Calculated properties

Q: What does DFT (r2SCAN) give for copper-site zinc in Rh2CuSi (#225) (1 in every 8 substituted)?
A: The average DOS within approximately ±0.4 eV of the Fermi level is 0.353 states/eV per atom.

Q: What does DFT-PBEsol give for platinum-site yttrium in fct CoPt (1 in every 16 substituted)?
A: The average DOS within approximately ±0.4 eV of the Fermi level is 1.181 states/eV per atom, the spin polarisation of the electronic states near the Fermi level is -57.58 %, the total spin moment ms of the cell is 33.76 Bohr magnetons and the largest atomic spin magnetic moment is 1.849 Bohr magnetons.

Q: What does hybrid DFT (HSE06) give for selenium-site antimony in Sc4SeTe5 (#12) (1 in every 4 substituted)?
A: The average DOS within approximately ±0.4 eV of the Fermi level is 0.170 states/eV per atom.

Task: estimate the r²SCAN+SOC result for a neutral Pt vacancy in Zr6PtIn (Pm-3) (32-atom cell).
Answer: average DOS within approximately ±0.4 eV of the Fermi level 1.009 states/eV per atom